r2SCAN predicts that a pair of substitutional Si and F atoms on the Cu sublattice of Cu (copper) (space group No. 225) (108-site supercell, pair separation 1.80 Å, lattice-site separation 2.53 Å, 4 common host neighbors) (remark: this method missed its lab check on indium's pairs in Cu and Ag) has a binding energy (positive for attraction) of -0.105 eV.